DFT results

[ωB97M-V//ωB97X-D3(BJ)] gaseous SnMe3F, name: fluorotrimethyltin (remark: not checked against measurements; the ion is at best metastable): first VDE of the corresponding monoanion = 1.52 eV
[PBE0-D3(BJ)//ωB97X-D3(BJ)] gaseous HfCpH, name: (cyclopentadienyl)hydridohafnium (remark: not checked against measurements): first VDE of the corresponding monoanion = 0.35 eV
[r2SCAN-D4//ωB97X-D3(BJ)] gaseous Ir(OMe)2, name: dimethoxoiridium (remark: not checked against measurements): first VDE of the corresponding monoanion = 1.89 eV
[PBE0-D3(BJ)//ωB97X-D3(BJ)] gaseous HfH2F, name: fluorodihydridohafnium (remark: not checked against measurements): first VDE of the corresponding monoanion = 0.71 eV
[CCSD(T)//ωB97X-D3(BJ)] gaseous Re(OH)2, name: dihydroxorhenium (remark: not checked against measurements): first VDE of the corresponding monoanion = 1.65 eV
[PBE0-D3(BJ)//ωB97X-D3(BJ)] gaseous IrI, name: iridium monoiodide (remark: not checked against measurements; a ground state's spin is unsure; probably a little low, as the bonds to iodine come out too short): first VDE of the corresponding monoanion = 2.12 eV
[PBE0-D3(BJ)//ωB97X-D3(BJ)] gaseous Rh(hfac), name: (hexafluoroacetylacetonato)rhodium (remark: not checked against measurements): first VDE of the corresponding monoanion = 1.95 eV
[PBE0-D3(BJ)//ωB97X-D3(BJ)] gaseous HfF4(NMe3), name: tetrafluoro(trimethylamine)hafnium (remark: not checked against measurements; the ion is at best metastable): first VDE of the corresponding monoanion = 1.42 eV
[ωB97M-V//ωB97X-D3(BJ)] gaseous PhCOOH, name: benzoic acid (remark: not checked against measurements): first VDE of the corresponding monoanion = 0.40 eV
[B2GP-PLYP-D3(BJ)//ωB97X-D3(BJ)] gaseous Cu(dmap)2, name: bis(1-dimethylamino-2-propoxo)copper (remark: not checked against measurements; the double hybrid and the other functionals disagree; an electronic state is unsure): vertical detachment energy of the isomerized anion = 3.64 eV
[B2GP-PLYP-D3(BJ)//ωB97X-D3(BJ)] gaseous Ir(EtCp)(CO), name: carbonyl(ethylcyclopentadienyl)iridium (remark: not checked against measurements): first VDE of the corresponding monoanion = 1.97 eV
[B2GP-PLYP-D3(BJ)//ωB97X-D3(BJ)] gaseous WF2(OH), name: difluoro(hydroxo)tungsten (remark: not checked against measurements): first VDE of the corresponding monoanion = 1.22 eV